Simulation summary

r²SCAN gives Ce2HfVN5 in Cmc21 a sizes of spin moments (with spin-orbit coupling, V) of 0.52 μB and a net spin moment (with spin-orbit coupling) of 1.72 μB per formula unit.

r²SCAN predicts that YPdPt intermetallic in Cmcm, orthorhombic has a states at Fermi level with spin-orbit coupling of 0.30 per eV per atom.

r2SCAN+U gives MgCoP2O7 in C2 a hole mass (at 28° from the normal to the bc plane) of 9.2 m_e, a hole mass (along b) of 15 m_e and a hole mass (at 28° from c) of 20 m_e.

r²SCAN gives Y3Cu4Al7 in C2/m a reflectance (450 nm) of 48 %, a reflectance (550 nm) of 55 %, a reflectance (633 nm) of 59 % and a reflectance (650 nm) of 60 %.

r²SCAN predicts that Ca2Cu4GaSi3 in P-4m2 has an electrons per atom (filled shells, Cu 3d) of 9.7, a band centre from the Fermi level (filled shells, Cu 3d) of -3.67 eV, an electrons per atom (filled shells, Ga 4s) of 1.3, a band centre from the Fermi level (filled shells, Ga 4s) of -6.60 eV, an electrons per atom (filled shells, Ga 4p) of 2.6 and a band centre from the Fermi level (filled shells, Ga 4p) of -3.42 eV.

r²SCAN predicts that TaCuAl intermetallic in Amm2, orthorhombic has a plasma frequency of 2.46 eV, a rms Fermi velocity of 2.90 ×10⁵ m/s, a resistivity times mean free path of 26.6 ×10⁻¹⁶ Ω m², a lowest plasma frequency of 2.00 eV, a highest plasma frequency of 3.15 eV and a resistivity times mean free path along best axis of 17.7 ×10⁻¹⁶ Ω m².

r2SCAN+rVV10 predicts that Tl3OF in P21/m has an energy above hull of 103 meV/atom, a cohesive energy of 3.22 eV/atom, a density of 8.86 g/cm³ and a formation energy with spin-orbit coupling of -0.985 eV/atom.

r²SCAN gives Ni₁₁In₅ intermetallic in P2/m, monoclinic a net moment of 0.00 μB/atom.

r²SCAN predicts that NaCuHfSeS2 in Cmcm has an energy of formation of -1.33 eV/atom.

r²SCAN predicts that YCu₂B₂C in I4/mmm, tetragonal has a mean Bader charge (Y) of 1.87 e, a mean Bader charge (Cu) of 0.00 e, a mean Bader charge (B) of 0.41 e and a mean Bader charge (C) of -2.68 e.

r²SCAN predicts that the potassium rhodium oxide K₃Rh₂O₆ in R3̄, rhombohedral has a mean Bader basin volume (K) of 20.0 Å³, a mean Bader basin volume (Rh) of 11.0 Å³ and a mean Bader basin volume (O) of 15.4 Å³.

r2SCAN+rVV10 gives the sodium silver bromide Na₃Ag₅Br₈ in R3̄m, rhombohedral a mean electron mass of 0.27 m_e.